DFT results

Crystal & Symmetry & System & Theory & Result \\
\hline
SiBr₂Cl₂ (dibromodichlorosilane) & P2₁/c & (010) slab & r²SCAN+rVV10 & surface energy 0.11 J m-2 \\
Nb₂AlB₆ & P6/mmm & - & r2SCAN & modulus of rigidity 178 GPa; E 436 GPa \\
HfZr5N5 & C2/m & interstitial B & r2SCAN & binding energy Eb of one inserted B atom 1.52 eV; effective volume of one added boron atom 4.5 Å^3; change in total magnetization of the cell upon insertion of one B atom 0.00 μB \\
rosiaite-type strontium metaantimonate & - & - & r2SCAN & equilibrium crystal shape (ECS) elongation 1; flatness of the equilibrium crystal shape 1.31; surface area fraction of the dominant form on the equilibrium crystal shape 87 %; average surface energy of the equilibrium crystal shape 0.99 J m-2; formation energy of a 5-nanometer particle -1.961 eV per atom; ECS sphericity 0.90 \\